{"compound": "ordered Sc0.5Al0.5N", "space_group": "#166", "system": "at p = 5 GPa", "method": "PBEsol", "remark": "without LO-TO splitting", "top zone-centre optical mode [cm-1]": 698}
{"compound": "BaAuAgGe2", "space_group": "I-4m2", "method": "BLYP", "remark": "doubtful: it includes the strain energy of another functional's geometry", "formation energy per atom [eV atom⁻¹]": -0.37}